GGA-PBEsol gives ScIrSi3 (I4mm) (+4.5% uniaxial strain along [110]) an avg. transverse strain εT of -1.491 %.

DFT-LDA gives BaPbZr2O6 (P4/mmm) (-4.5% uniaxial strain along [110]) an avg. transverse strain εT of 1.395 %.

rev-vdW-DF2 gives GeGa2Te4 (R-3m) (-1.5% uniaxial strain along [0001]) an avg. transverse strain εT of 0.288 %.

PBE+D3(BJ) predicts that AlGaIn2SSe3 (P3m1) (-1.6% uniaxial strain along [1-100]) has an avg. transverse strain εT of 0.381 %.

GGA-PBEsol predicts that La4310 (I4/mmm) (+0.5% uniaxial strain along [001]) has an avg. transverse strain εT of -0.149 %.

GGA-PBEsol gives Ge5Si3 (P3m1) (-1.6% uniaxial strain along [11-20]) an avg. transverse strain εT of 0.327 %.

DFT-LDA predicts that Co3NiSi4 (R3) (+2.4% uniaxial strain along [0001]) has an avg. transverse strain εT of -0.642 %.

GGA-PBEsol gives HfO8TiZr2 (P-42m) (-3% uniaxial strain along [001]) an avg. transverse strain εT of 0.874 %.

rVV10 gives Ge2Sc2Te5 (P-3m1) (+1% uniaxial strain along [1-100]) an avg. transverse strain εT of -0.250 %.

GGA-PBE gives tetragonal perovskite barium titanate (+0.8% uniaxial strain along [001]) an avg. transverse strain εT of -0.168 %.

GGA-PBE gives CHfNTi (R3m) (+2.4% uniaxial strain along [1-100]) an avg. transverse strain εT of -0.474 %.

r2SCAN meta-GGA gives AlGa2InO6 (R3) (-0.5% uniaxial strain along [1-100]) an avg. transverse strain εT of 0.151 %.

GGA-PBE predicts that 8H-silicon carbide (P6_3mc) (+0.8% uniaxial strain along [1-100]) has an avg. transverse strain εT of -0.112 %.

GGA-PBEsol predicts that BST50 (P4/mmm) (+3% uniaxial strain along [001]) has an avg. transverse strain εT of -0.685 %.

GGA-PBEsol predicts that AsIn2P (P3m1) (-1.5% uniaxial strain along [0001]) has an avg. transverse strain εT of 0.349 %.

GGA-PBE gives Li2CdSiS4 (I-4) (-2% uniaxial strain along [001]) an avg. transverse strain εT of 0.839 %.

GGA-PBE gives breathing pyrochlore Cr4CuGaS8 (+2% uniaxial strain along [111]) (remark: doubtful) an avg. transverse strain εT of -0.557 %.

PBE+D3(BJ) predicts that GaBNP (P-6m2) (+2.4% uniaxial strain along [11-20]) has an avg. transverse strain εT of -0.467 %.

PBE+D3(BJ) predicts that AsIMo (R3m) (+2% uniaxial strain along [1-100]) has an avg. transverse strain εT of -0.424 %.

GGA-PBE gives CrNW (P4/nmm) (-1% uniaxial strain along [110]) an avg. transverse strain εT of 0.237 %.

GGA-PBEsol predicts that MoSi2-type Au2Al (I4/mmm) (-2% uniaxial strain along [001]) has an avg. transverse strain εT of 0.958 %.

GGA-PBE predicts that AuCuCd2Pb2 (F222) (-3% uniaxial strain along [001]) (remark: doubtful) has an avg. transverse strain εT of 1.134 %.

GGA-PBEsol gives AlBi2FeO6 (R3) (+2.25% uniaxial strain along [0001]) (remark: not the ground state) an avg. transverse strain εT of -0.318 %.

GGA-PBEsol gives C2NbSi (P3m1) (+1.5% uniaxial strain along [1-100]) an avg. transverse strain εT of -0.341 %.

GGA-PBEsol predicts that O4TiV (P-42_1m) (+1% uniaxial strain along [110]) has an avg. transverse strain εT of -0.136 %.

GGA-PBE gives HgMgS2 (P3m1) (-1% uniaxial strain along [0001]) an avg. transverse strain εT of 0.299 %.

GGA-PBEsol gives Cd2SSe (P4/mmm) (+0.8% uniaxial strain along [001]) an avg. transverse strain εT of -0.199 %.

GGA-PBE gives MgO2Zn (P3m1) (+0.8% uniaxial strain along [0001]) an avg. transverse strain εT of -0.239 %.

GGA-PBE predicts that FeMn2Ni (P4/mmm) (-2.25% uniaxial strain along [110]) has an avg. transverse strain εT of 0.685 %.

r2SCAN meta-GGA predicts that CN3V4 (P3m1) (-2.25% uniaxial strain along [11-20]) has an avg. transverse strain εT of 0.759 %.

r2SCAN meta-GGA gives BaSrMn2O6 (P-6m2) (+2.4% uniaxial strain along [1-100]) (remark: not the ground state) an avg. transverse strain εT of -0.472 %.

GGA-PBEsol predicts that Bi6NaY (P4/mmm) (+1.5% uniaxial strain along [001]) has an avg. transverse strain εT of -0.638 %.